Simulation summary

Compound & Symmetry & Case & Functional & Remark & Result \\
\hline
the gas-phase dissociation CaO⁺ → Ca⁺ + O & - & - & ωB97M-V//ωB97X-D3(BJ) & not checked against measurements & fragmentation energy at 0 K 3.50 eV \\
tetragonal (P42/nmc) Hf0.5Zr0.5O2 with Gd on 12.5% of the cation sites and Ta on 12.5% of the cation sites & - & stress-free, one quasi-random Hf12Zr12Gd4Ta4O64 cell & DFT (LDA) & not checked against measurements & shortest pseudocubic lattice parameter 5.060 Å; intermediate pseudocubic lattice parameter 5.071 Å; largest of the three pseudocubic cell lengths 5.121 Å \\
am-Al$_{2}$O$_{3}$ with a surface OH concentration of 7.2 per nm² & - & Cl atom (bonded to Si; Cl-Si 2.36 Å; one of 2 alike) of intact adsorbed SiMeCl3, surface coverage 0.90 nm⁻² & HSE06 ΔSCF on r2SCAN+rVV10 geometries & not checked against measurements; one small patch, and a learned potential made the glass; the surface is metastable, as it has a lower form; at best metastable, as a reacted form is lower; a bond of the surface opens & core-level Cl 2p3/2 binding-energy shift (relative to Cl bonded to Si in gaseous SiMeCl3) -3.16 eV \\
amorphous In-Ga oxide (In:Ga = 3:1) & - & O atom (bonded to 2 In and 1 Ga; 3.67 Å from the defect) at interstitial H (charge +1; as a hydroxyl; nearest metals Ga at 2.5 Å, In at 2.7 Å, Ga at 2.9 Å, Ga at 3.2 Å and In at 3.2 Å) & DFT-r2SCAN & such values missed their lab check; a learned potential made the glass & NQCC C_Q for ¹⁷O 2.81 MHz; η (EFG) 0.82 \\
gas-phase dissociative electron attachment e⁻ + GeH(OMe)2 → Ge(OMe)2⁻ + H & - & - & PBE0-D3(BJ)//ωB97X-D3(BJ) & not checked against measurements & thermodynamic threshold (T = 0 K) 0.80 eV \\
(111)-oriented SrF$_{2}$ surface & - & reaction Sr* + 2 F* + 2 SiH4(g) → Sr vacancy + SrH2(g) + 2 SiH3F(g) at a top Sr atom (originally bonded to 7 F), cell area 1.29 nm² & ωB97M-V//r2SCAN+rVV10 & r2SCAN+rVV10 missed its lab check on which materials etch & ΔE$_{rxn}$ per atom removed (overall reaction) 9.05 eV \\
SiO$_{2}$ (nitrided) on SiC (4H polytype, polar planes) & - & O atom (bonded to 1 H at 1.03 Å and 1 Si at 1.58 Å with an angle of 126°; bonded to the added H; 1.5 Å into the amorphous SiO2 from the interface at the C face (000-1) of 4H-SiC) at interstitial H (charge -1; 0.7 Å into the amorphous SiO2 from the interface at the C face (000-1) of 4H-SiC) in a stack & PBEsol ΔSCF on HSE06 geometries & atoms' shifts narrowly missed their lab check; one small model of the interface; the H stays a proton, with its electrons on the stack's own atoms & O 1s BE shift vs. the same atom without the defect -1.69 eV; O 1s binding-energy shift excluding final-state screening, vs. the same atom with no defect -2.18 eV; core-hole screening contribution to the O 1s shift with respect to the same atom in the absence of the defect 0.49 eV \\
the reaction AlCl3* → AlCl2* + Cl* on Mo(321) & - & - & rev-vdW-DF2 & this method missed its lab check; it probably has a faster way to split & activation energy from the adsorbed reactant 0.13 eV; E$_{a}$,app (from the gas-phase reactant) -3.39 eV \\
bare (0001) face of ruthenium & - & reaction [C2H3O2]* + Hf(NO3)4 → NO3* + [C2H3O2]Hf(NO3)3* at a full inhibitor layer of acetic acid (bound by AcOH → C2H3O2* + ½ H2; 7.6 per nm²), 10 Pa gas pressure, 1.57 nm² cell & transition-state theory on optB88-vdW//r2SCAN+rVV10 & not checked against measurements; a product has no bond to the surface, and might desorb; an inhibitor lifts off the surface, over an unknown barrier; an unconfirmed saddle; the adsorbed precursor is ionized, so this holds only at about one per cell; the product can fall back, so it assumes a further step that takes 1 s; with estimated vibrations & log10 of the net rate per site in s⁻¹ at 150 °C, ignoring competing reactions 1.3; log10 of the net rate per site in s⁻¹ at 250 °C, ignoring competing reactions -1.8; log10 of the net rate per site in s⁻¹ at 350 °C, ignoring competing reactions -3.9 \\
zincite (ZnO) & - & Mn-for-Zn substitution ($\mathrm{Mn_{Zn}}$), N↑ − N↓ equivalent to 4 μB at q = +1 and 5 μB at q = 0 & DFT-r2SCAN & such barriers missed their lab check, and real ones can be far lower & electron capture barrier E$_{b}$ (classical, CCD, initial charge state q = +1) 0.01 eV \\
regular Al-O bond near the a-Al$_{2}$O$_{3}$/a-In$_{3}$GaZn$_{2}$O$_{8}$ interface & - & 2.8 Å into the amorphous Al2O3 from interface 2, total charge 0, reaction: Al-O + H2O → Al-OH + H-O & HISS & one path at one site in one model; the bonds that change differ from those named; may include a change elsewhere in the stack; not checked against measurements & initial-state energy, E$_{IS}$, with the lone neutral site and H$_{2}$O in the gas phase as the energy zero 0.10 eV; E$_{TS}$ − E(site⁰) − E(H$_{2}$O, gas) 0.52 eV; energy of the final state with respect to the neutral site plus free H$_{2}$O 0.31 eV \\
solid TiO$_{2}$ & P42/mnm & etch reaction TiO2(s) + 4 HCOOH(g) → Ti(HCOO)4(g) + 2 H2O(g) & rev-vdW-DF2//r2SCAN+rVV10 & only r2SCAN+rVV10 has a lab check's verdict & ΔE$_{rxn}$ per atom removed (overall reaction) 0.80 eV \\
reaction HfF$_{2}$Cl$_{2}$(g) + e⁻ → HfFCl$_{2}$⁺(g) + F(g) + 2e⁻ & - & - & PBE0-D3(BJ)//ωB97X-D3(BJ) & not checked against measurements & thermodynamic threshold (T = 0 K) 14.58 eV \\
Cl-covered Si0.75Ge0.25(001)-2×1, strained to the lattice of Si (−1.0%) & - & reaction H(g) + Cl* → HCl(g) (abstraction by a radical) at a surface Si atom, 2.36 nm² cell & r2SCAN+rVV10 & one random arrangement of the alloy & d(H–Cl) at the TS (bond formed) 1.68 Å; transition-state interatomic distance of the Si–Cl bond broken in the reaction 2.20 Å; lower bound on the imaginary mode frequency at the first-order saddle point 690 cm^-1 \\
the reaction CH3CH2CHC* → CH3CHCHC* + H* on Al-terminated RuAl(100) & - & - & RPBE//rev-vdW-DF2 & - & activation energy from the adsorbed reactant 0.99 eV \\
initially bare Cu(100), after adsorbing 1.0 Cl per nm² & - & 1.01 nm² cell & r2SCAN+rVV10 & this method missed its lab check on level shifts & Φ 4.68 eV; Φ(modified) − Φ(unmodified) 0.09 eV \\
H adsorbed on the clean m-ZrO$_{2}$(-111) surface & - & coverage of 0.75 nm⁻² & r2SCAN+rVV10 & a self-trapped state could be lower; the gap nearly closes, so it's sensitive to the cell and method & distortion energy of the surface on adsorption 1.36 eV; interaction energy of the deformed adsorbate and surface -2.69 eV; nonlocal dispersion contribution to the adsorption energy -0.03 eV; ΔZPE_ads 0.30 eV; largest harmonic wavenumber of the adsorbed species 3695 cm^-1 \\
gas-phase reaction [AlH2Cl]2 → 2 AlH2Cl & - & - & ωB97M-V//PBE0-D3(BJ) & not checked against measurements & Δ$_{diss}$H(298 K) 122.7 kJ/mol; Δ$_{r}$G (298 K, 1 bar) 78 kJ/mol; Δ$_{r}$G (500 K, 1 bar) 47 kJ/mol; Δ$_{r}$G (700 K, 1 bar) 17 kJ/mol \\
gaseous TeF2 & - & name: tellurium difluoride & r2SCAN-D4//ωB97X-D3(BJ) & not checked against measurements & vertical ionisation energy (VIE) 9.13 eV; adiabatic ionization potential 9.08 eV; vertical first electron affinity 0.83 eV; E(neutral) − E(anion) at the anion's equilibrium geometry 2.97 eV \\
hydroxylated (-111) surface of monoclinic HfO$_{2}$, with 2.3 terminal OH, 2.3 bridging OH and 2.3 H$_{2}$O per nm² & - & etch step *Hf + *OH + HF(g) → *Hf-F + H2O(g) (HF turning OH into H2O), cell area 1.31 nm² & ωB97M-V//r2SCAN+rVV10 & not checked against measurements; a better way to the gas may need less & reaction energy of the product desorption step 1.12 eV \\
C & Fd-3m, no. 227 & O–vacancy pair ($\mathrm{V_{C}}$–$\mathrm{O_{C}}$), charge -2, spin 1, about Cs symmetry, nucleus: C with 4 C at 1.54 to 1.55 Å, 4.42 Å from the atom with the most spin, mean of 2 alike & r2SCAN on HSE06 geometries & - & local spin population from Voronoi analysis 0.027 electrons \\
extra Al atom in fluorosilicate glass (SiOF) with 7% F & - & charge state 0, averaged over the lowest-energy site in each cell & DFT-r2SCAN & not checked against measurements; the glass is a bond-switching model & solution energy with respect to elemental bulk Al 2.05 eV; solution energy referenced to the isolated Al atom -1.53 eV \\
gas-phase reaction Si(CH3)3(OCH3) + SiF(OSiH3)3 → SiF(CH3)3 + Si(OCH3)(OSiH3)3 & - & second reactant: a molecular model of a fluoride; surface modeled: silica & ωB97X-D3(BJ) & - & ΔS$_{rxn}$ at 298 K and 1 bar 5.2 J/(mol K); reaction zero-point energy change ΔE$_{ZPE}$ -0.5 kJ/mol \\
gaseous SiPhF3 & - & name: trifluoro(phenyl)silane & r2SCAN-D4//ωB97X-D3(BJ) & not checked against measurements; the ion is at best metastable; a dipole-bound anion wouldn't show in this basis & electron affinity E(optimized neutral) − E(optimized anion) 0.08 eV \\
an isolated pair of neutral Nb and Sn atoms & - & lowest electronic state found, spin-unrestricted & scalar-relativistic MP2 & unlike r2SCAN's & 2M_S at R = 1.3 Å 1; 2M_S at R = 2 Å 1; 2M_S at R = 2.2 Å 1; 2M_S at R = 2.4 Å 1 \\
zincblende SiC & - & Mo-for-Si substitution ($\mathrm{Mo_{Si}}$), N$_{defect}$ = 1e20 cm^-3, charge state +2, free-carrier scattering omitted & HSE06 (partly with r2SCAN force constants) + T-matrix and Boltzmann transport & the same calculation in r2SCAN missed its lab check on dopants that give free carriers; the defect's scattering is probably a little low; from a small supercell, whose images affect the defect strongly & mean defect-induced phonon scattering rate at 2 THz 0.69 ns⁻¹; mean defect-induced phonon scattering rate at 3 THz 4.9 ns⁻¹; mean defect-induced phonon scattering rate at 4 THz 31 ns⁻¹; mean defect-induced phonon scattering rate at 6 THz 350 ns⁻¹; mean defect-induced phonon scattering rate at 8 THz 110 ns⁻¹; mean defect-induced phonon scattering rate at 12 THz 93 ns⁻¹ \\
h-BN-like GaN with 8.33% Sc substitution on the cation sublattice, layers constrained to be planar & - & +3% biaxial strain relative to the wurtzite phase's (0001) plane, one Ga$_{44}$Sc$_{4}$N$_{48}$ SQS cell & HSE06 on r2SCAN+rVV10 geometries & not checked against measurements & ΔE$_{v}$ (E$_{v}$ minus that of the wurtzite film, anion-referenced) 0.45 eV; CBM relative to the wurtzite film's CBM (anion-aligned) 0.35 eV \\
gaseous MoO2I⁻ & - & triplet, anion of: iododioxomolybdenum & r2SCAN-D4//ωB97X-D3(BJ) & the singlet is spin-contaminated, so the true gap may differ much & E(singlet) − E(triplet) 0.10 eV \\
diamond cubic Si & Fd-3m & N on Si's site next to a vacancy of Si, in the lowest form on its migration path & DFT-r2SCAN & this method missed its lab check & relaxation volume (charge state -1, electron reservoir at the VBM) -32.0 Å³; relaxation volume (charge state -1, electron reservoir at the CBM) -29.2 Å³ \\
CHC adlayer on the Si-terminated CoSi$_{2}$(111) surface & - & A = 1.12 nm² & rev-vdW-DF2 & the surface itself rearranges; lies above a mixture of thinner and denser layers in rev-vdW-DF2 & surface work function at 10.8 adsorbates/nm² 3.66 eV; average Bader charge per adsorbate at a coverage of 10.8 nm⁻² -1.49 e \\
wurtzite GaN & - & interstitial O ($\mathrm{O_{i}}$) & G0W0 from r2SCAN + r2SCAN relaxation energies & a lower state may be missing; the host's gap may be too narrow; not converged with the cell's size; not checked against measurements & (+1/0) donor level above the valence band 0.96 eV \\
gas-phase dissociation InMe2(SiCl3)⁻ → InMe(SiCl3)⁻ + CH3 & - & - & ωB97M-V//ωB97X-D3(BJ) & not checked against measurements & fragmentation energy at 0 K 1.53 eV \\